Calculations on a (010) slab of tantalum pentoxide (#59) (thickness t = 13.1 Å) with DFT-LDA yield an electron affinity of 4.87 eV. When Ta2O5 (phase not stated) is measured, the electron affinity is 3.3 eV.

With HSE06@PBE, we obtain for a two-dimensional (2D) nanosheet of GeSe2Sn (#26) (3 monolayers) (remark: doubtful) an electron affinity of 4.05 eV.

With DFT (PBE), we obtain for a (010) slab of AgAlSSe (#9) (thickness t = 8.3 Å) an electron affinity of 3.96 eV.

Calculations on a two-dimensional (2D) nanosheet of AlCl6Ga with r2SCAN meta-GGA yield an electron affinity of 3.74 eV.

Calculations on a (11-20) slab of wurtzite magnesium selenide (#186) (thickness t = 4.2 Å) with HSE06@PBE yield an electron affinity of 2.99 eV.

With DFT (PBEsol), we obtain for a (010) slab of Cu2InO4Sc (#12) (thickness t = 6.5 Å) an electron affinity of 3.73 eV.

Calculations on a (11-20)-cut slab of cadmium silicon arsenide (ca. 8 Å thick, in the ordered crystal's own setting, outermost As sites occupied by P) with DFT (PBE) yield an electron affinity of 4.58 eV.

With DFT (PBE), we obtain for a (11-20) slab of C2GeSi2Sn (#156) (thickness t = 7.0 Å) an electron affinity of 4.23 eV.

Calculations on a (100) slab of Al2AsGaSb2 (#44) (thickness t = 4.3 Å) with r2SCAN meta-GGA yield an electron affinity of 3.64 eV.

With TPSS, we obtain for a (001) slab of rock salt silver chloride (#225) (thickness t = 13.6 Å) an electron affinity of 4.27 eV. Experimentally, AgCl (Fm-3m) has an electron affinity of 3 eV.

With HSE06 hybrid DFT, we obtain for a (11-20) slab of ilmenite sodium bismuthate (#148) (thickness t = 5.6 Å) an electron affinity of 5.31 eV.

With r2SCAN meta-GGA, we obtain for a (010) slab of HfS4Ti (#65) (thickness t = 8.4 Å) an electron affinity of 5.89 eV.